DFT results

According to optB86b-vdW, HfSiC2 (P63mc) has a CBM effective mass of 0.51 mₑ.
According to LAK, BaPbZr2O6 (P4/mmm) (-1% biaxial strain in the (001) plane) has a CBM effective mass of 0.83 mₑ.
According to PBEsol, Cs2PbCdCl6 (P4/mmm) (-0.5% biaxial strain parallel to (001)) has a CBM effective mass of 0.38 mₑ.
At the rev-vdW-DF2 level, SnCdO2 (Cmc21) (at 1 GPa) (remark: doubtful: the gap is so narrow that the bands may be inverted) shows a CBM effective mass of 0.23 mₑ.
At the PBEsol level, ordered GeS0.5Se0.5 (P21/m) (-1.6% uniaxial strain parallel to [100]) shows a CBM effective mass of 0.24 mₑ.
At the r2SCAN level, Ni-diopside (CaNiSi2O6) (remark: doubtful) shows a CBM effective mass of 3.89 mₑ.
At the LDA level, ZrSnGeSi3N8 (R3m) (+2.4% uniaxial strain parallel to [0001]) shows a CBM effective mass of 0.18 mₑ.
At the r2SCAN level, WMoO6 (P21) (+2.25% uniaxial strain along [100]) (remark: doubtful: the cells may differ in a second way, such as a distortion that only some of them made, so their differences needn't come from the stated change) shows a CBM effective mass of 0.50 mₑ.
According to PBEsol, ordered Sc0.8In0.2N (R-3m) (under uniaxial strain of +1.5% in the [11-20] direction, other dimensions fixed) (remark: doubtful) has a CBM effective mass of 0.36 mₑ.
At the PBE level, SnWO5 (Pmn21) (+3% uniaxial strain parallel to [100]) shows a CBM effective mass of 0.68 mₑ.
According to PBEsol, ordered Sc0.5Al0.5N (Cm) (-3% uniaxial strain parallel to [001]) has a CBM effective mass of 0.78 mₑ.
At the PBEsol level, ordered MgIn0.5Al1.5O4 (Cm) (-0.8% biaxial strain parallel to (100)) shows a CBM effective mass of 0.33 mₑ.
According to r2SCAN+D3(BJ), ordered W0.25Mo0.75S0.5Se1.5 (Cm) (-4.5% biaxial strain parallel to (100)) (remark: doubtful) has a CBM effective mass of 0.44 mₑ.
According to r2SCAN, Sr2HfSnO6 (Fm-3m) has a CBM effective mass of 0.36 mₑ.
According to LDA, cubic barium metatitanate (+2% uniaxial strain parallel to [001]) has a CBM effective mass of 0.58 mₑ. Experimentally, unstrained BaTiO3 (phase not stated) has an electron mass of 10 m_e (smallest effective mass, slightly oxygen-deficient).
At the LDA level, SiGe5N8 (Pm) (+0.5% biaxial strain in the (001) plane) shows a CBM effective mass of 0.30 mₑ.